{"formula": "BaPd3Ga2", "sg": "P6/mmm", "case": "neutral Ga vacancy, 36-atom cell", "xc": "optPBE-vdW", "density of states within about 0.4 eV of the Fermi level [states/eV per atom]": 0.337}
{"formula": "HfWTi2O8", "sg": "C2", "case": "neutral hafnium self-interstitial, 36-atom cell", "xc": "BEEF-vdW", "density of states within about 0.4 eV of the Fermi level [states/eV per atom]": 0.394, "spin polarisation near the Fermi level [%]": 32.56, "net spin moment of the cell [μB]": 2.497, "largest spin moment on one atom [μB]": 0.656}
{"formula": "Mg4Rh2AuCu", "sg": "R-3m", "xc": "optB86b-vdW", "density of states within about 0.4 eV of the Fermi level [states/eV per atom]": 0.379}
{"formula": "Ge3SiC", "sg": "Cm", "case": "aluminum incorporated on the silicon sublattice (next to 1 C), 25% Al", "xc": "GFN1-xTB (tight binding)", "density of states within about 0.4 eV of the Fermi level [states/eV per atom]": 0.129}
{"formula": "HfTa3V8", "sg": "P3m1", "xc": "HSE06", "density of states within about 0.4 eV of the Fermi level [states/eV per atom]": 0.987}
{"formula": "Nb3V2N5", "sg": "P-6m2", "case": "neutral V vacancy, 40-atom cell", "xc": "mBEEF", "density of states within about 0.4 eV of the Fermi level [states/eV per atom]": 0.279, "spin polarisation near the Fermi level [%]": 29.02, "net spin moment of the cell [μB]": 1.67, "largest spin moment on one atom [μB]": 0.686}
{"formula": "Y2Pd2In", "sg": "P4/mbm", "case": "Cd substituting for Pd, 1 in 12", "xc": "r2SCAN", "density of states within about 0.4 eV of the Fermi level [states/eV per atom]": 0.565}
{"formula": "Sc6InGa", "sg": "P4/mmm", "case": "neutral Ga vacancy, 32-atom cell", "xc": "LDA", "remark": "doubtful: the average over energy may be far from the value at the Fermi level itself, and can even change the other way", "density of states within about 0.4 eV of the Fermi level [states/eV per atom]": 1.504}